* Rb<sub>2</sub>K<sub>2</sub>CdAs<sub>2</sub> (space group R-3m, #166): r²SCAN+rVV10 shifted to the HSE06 gap calculated absorption onset energy minus bandgap 0.72 eV, energy at which direct absorption first reaches 10 per micrometre 2.48 eV, absorption coefficient at 589 nm from direct transitions 3.4 per μm, ideal PCE at 0.5 μm absorber thickness (direct transitions only) 15.7 %
* KSn<sub>3</sub>As<sub>3</sub> (space group Pnma, #62): r²SCAN+rVV10 shifted to the HSE06 gap calculated absorption onset energy minus bandgap 0.33 eV, energy at which direct absorption first reaches 10 per micrometre 1.85 eV, absorption coefficient at 589 nm from direct transitions 22 per μm, ideal PCE at 0.5 μm absorber thickness (direct transitions only) 21.7 %